DFT results

Formula  Symmetry  Functional  Result
monoclinic K2Ba(NO2)4  C2/m  DFT (r2SCAN)  electron effective mass for density of states calculations 17 m_0; N_c at 300 K 1.8e+21 cm^-3; spacing of the two lowest CBs 0.00 eV; effective hole mass 3.6 m_0; hole density-of-states effective mass 7.6 m_0; valence band effective density of states N_v at 300 K 5.2e+20 cm^-3
monoclinic YCuF5  C2/c  DFT (r2SCAN)  electron effective mass for density of states calculations 26 m_0; N_c at 300 K 3.3e+21 cm^-3; energy offset of the next same-spin conduction band 3.50 eV; effective hole mass 9.2 m_0; hole density-of-states effective mass 14 m_0; valence band effective density of states N_v at 300 K 1.3e+21 cm^-3